First-principles data

ordered W<sub>0.5</sub>Mo<sub>0.5</sub>O<sub>3</sub> (space group No. 99), neutral Mo vacancy, calculated in a cell of 32 atoms by DFT-PBE → calculated largest eigenvalue gap in the neighborhood of the Fermi level 0.591 eV, calculated ε(lowest unoccupied) − ε(highest occupied) 0.000 eV
MoTe<sub>2</sub>, Sb atom occupying a Te lattice site in a sheet, 7.14% Sb substitution by DFT-HSE06 (remark: doubtful) → calculated largest eigenvalue gap in the neighborhood of the Fermi level 1.278 eV, net spin magnetisation per cell 0.997 μ_B, maximum site-projected spin moment 0.186 μ_B
In2Al2PAs3 (space group Cm) by PBE0@PBE → calculated E<sub>g</sub>^dir 2.242 eV
Pb3Sn2Se2Te3 (space group Imm2), (010) surface, 9.4 Å film by DFT-PBEsol → mean nearest-neighbour distance 2.990 Å, geometric slab thickness excluding atomic radii 6.355 Å, shortest interatomic distance 2.857 Å
(010)-oriented SnGeSiN<sub>4</sub> surface (space group No. 11), slab thickness = 7.8 Å by HSE06@PBE → calculated E<sub>g</sub>^dir 1.257 eV
NiBe<sub>4</sub>Si (space group No. 216), Ge atom occupying a Si lattice site, substitution level 1/8 by DFT-PBEsol (remark: doubtful) → density of electronic states g(E) within roughly 0.4 eV on either side of the Fermi level 0.242 states/eV per atom
(0001)-oriented hcp Ag surface (space group No. 194), slab thickness = 12.0 Å by SCC-DFTB (tight binding) → surface energy 1.1 J/m² [expt.: Ag (Fm-3m): mean surface energy 1.14 J/m² (crystal-vapor)]
Mo2N (space group R-3m), (11-20) surface, 7.2 Å film by DFT-PBEsol → surface energy 3.1 J/m²
Cs4Bi2AsCl3 (space group Cm) by DFT-PBEsol → volume per atom 46 Å3/atom
W<sub>5</sub>V<sub>2</sub>N<sub>7</sub> (space group No. 38), C atom occupying a N lattice site (site 7 of 7), 14.3% C substitution by r²SCAN+SOC → density of electronic states g(E) within roughly 0.4 eV on either side of the Fermi level 0.431 states/eV per atom
Zn<sub>3</sub>Cd<sub>2</sub>MgO<sub>6</sub> (space group No. 146) by SevenNet-0 (machine-learned potential) → volume per atom 14 Å3/atom
AlSc<sub>2</sub>N<sub>3</sub> (space group No. 36), Pb atom occupying an Al lattice site, substitution level 1/6 by PET-OMat-S (machine-learned potential) → substitution energy 5.8 eV